DFT results

With r²SCAN, we obtain for a neutral O vacancy (site 4 of 4) in HfSnGe2O8 (Cmm2) (24-atom cell) a mean outward relaxation of the nearest neighbours around the defect of -0.049 Å and a largest host-atom relaxation distance of 0.424 Å.